DFT results

According to MS-B86bl, the (101) surface of NbIr (P4/mmm) (9.1 Å film) (remark: doubtful: the cells may differ in a second way, such as a distortion that only some of them made, so their differences needn't come from the stated change) has an electronic density of states near the Fermi level (within about 0.2 eV) of 0.873 states/eV per atom.